DFT results

hybrid DFT (HSE06) gives Ge on Si's site next to interstitial H in diamond cubic Si (Fd-3m) (charge 0, spin 1/2, about C3v symmetry, nucleus: Si with 4 Si at 2.34 to 2.36 Å, 5.66 Å from the atom with the most spin, mean of 3 alike) (remark: this charge is never the stable one; probably depends on the cell's size) a Voronoi spin population of the atom of 0.013 electrons, a s contribution to the site's PAW-sphere spin magnetisation of 0.003 electrons and a PAW-sphere p spin population of the atom of 0.003 electrons.